Computed values

ZnS (P3m1), -1% biaxial strain in the (11-20) plane | DFT (PBEsol) | ΔE vs. the undeformed cell 1.705 meV atom⁻¹ | average in-plane normal stress (+ tensile, − compressive) -1.428 GPa
CsBrF6 (R-3m), +0.75% biaxial strain in the (11-20) plane | SG4 | ΔE vs. the undeformed cell -0.240 meV atom⁻¹ | average in-plane normal stress (+ tensile, − compressive) 0.094 GPa
CdI2-type SiS2, +2.25% axial strain in the [11-20] direction | r²SCAN+D3(BJ) | ΔE vs. the undeformed cell 5.407 meV atom⁻¹ | uniaxial stress (tension positive) 4.224 GPa
ordered Sc0.75Al0.25N (Pm-3m, No. 221), -0.75% axial strain in the [001] direction | PET-OMAD-S (machine-learned potential) | ΔE vs. the undeformed cell 0.719 meV atom⁻¹ | uniaxial stress (tension positive) -2.929 GPa